crystal  symmetry  system  functional  remark  core-level Hf 4f binding-energy shift (relative to the perfect crystal) [eV]  initial-state part of the Hf 4f shift (relative to the perfect crystal) [eV]  final-state (screening) part of the Hf 4f shift (relative to the perfect crystal) [eV]
monoclinic HfO$_2$  No. 14  Zr–O defect pair ($\mathrm{Zr_{Hf}}$–$\mathrm{O_{i}}$), charge -2, atom: Hf with 8 O at 2.05 to 2.36 Å, 2.1 Å from the defect  r²SCAN ΔSCF  such values missed their lab check, which had only other elements; the frozen core may make Hf's shifts 10 to 20% too large  -0.64  -0.57  -0.07